OH-terminated α-cristobalite SiO2(101) with 4.9 single Si-OH groups per nm², band of the bend of OH bonded to Si (mixed with the symmetric Si-O stretch of OH bonded to Si; the 3rd highest in wavenumber of 3 such; one mode per cell) at the reacting site after the step Si-O-H* + HfCl4 → Si-O-HfCl3* + HCl (earlier: SiCl4 binds at O-H and loses Cl as HCl, then H2O replaces the grafted group's Cl with OH, releasing HCl (three times)), 1.6 nm² per periodic cell by r²SCAN+rVV10 (remark: not checked against measurements; the product may have lower forms) -> infrared intensity (per cell, field normal to the surface) 5.4 km/mol